First-principles data

According to r2SCAN+rVV10, bcc Ta (100) deposited on rhombohedral CaPtF6 (11-20) (remark: this method failed a lab check: work of separation) has an ideal work of separation of 5.31 J/m².
At the r2SCAN+rVV10 with HSE06 band edges level, cubic CoGa (110) deposited on c-BN (110) (remark: this method failed a lab check: a barrier's change between two metals on one substrate) shows an electron Schottky barrier of 3.05 eV and a hole Schottky barrier of 2.74 eV.
According to r2SCAN+rVV10 with HSE06 band edges, Im-3m W(100) on Pmn21 Cu2HgSiS4(110) (remark: this method failed a lab check: a barrier's change between two metals on one substrate) has an electron Schottky barrier of 0.276 eV and a hole Schottky barrier of 1.36 eV.
According to r²SCAN, HfZr3 in P63/mmc, #194 has a formation energy of 0.01 eV/atom.
At the r2SCAN+rVV10 level, tetragonal Ti5Si4 (001) deposited on tetragonal Ba2HfS4 (001) (remark: this method failed a lab check: work of separation) shows an ideal work of separation of 1.45 J/m².
At the r2SCAN+rVV10 level, Im-3m Li(110) on P63/mmc Zr(10-10), fit 3 shows an ideal work of separation of 1.85 J/m², a closest atomic contact across the interface of 3.11 Å and a contact potential difference Φ(film) − Φ(substrate) of -0.412 eV.
According to r2SCAN+rVV10 with HSE06 band edges, fcc Au (110) deposited on rhombohedral KDyS2 (10-14) (remark: this method failed a lab check: a barrier's change between two metals on one substrate; 4f levels left out) has an electron Schottky barrier of 1.09 eV and a hole Schottky barrier of 2.07 eV.
At the r2SCAN+rVV10 level, P4/nmm Ta2Se(001) on Fm-3m Cu(111), fit 3 shows an ideal work of separation of 0.902 J/m², a closest atomic contact across the interface of 2.46 Å and a contact potential difference Φ(film) − Φ(substrate) of -1.07 eV.
According to r2SCAN+rVV10 with HSE06 band edges, an InSe (0001) [P63/mmc]/hexagonal CdS (10-10) heterostructure has a valence band offset of the film with respect to the substrate of 0.359 eV and a conduction band offset of the film with respect to the substrate of -0.711 eV.
According to r2SCAN+rVV10, Pnma SnSe(100) on P21/c LaVO4(001) has an ideal work of separation of 0.410 J/m², a closest atomic contact across the interface of 2.51 Å and an interfacial dipole of -0.0269 eV.
According to r2SCAN+rVV10 with HSE06 band edges, F-43m BP(110) on F-43m AlP(100), fit 2 has a valence band offset of the film with respect to the substrate of 0.402 eV and a conduction band offset of the film with respect to the substrate of 0.0869 eV.
At the r2SCAN+rVV10 level, rhombohedral Bi3Se4 (0001) deposited on tetragonal TaAs (103) shows an ideal work of separation of 0.704 J/m², a closest atomic contact across the interface of 2.57 Å and a contact potential difference Φ(film) − Φ(substrate) of -0.0513 eV.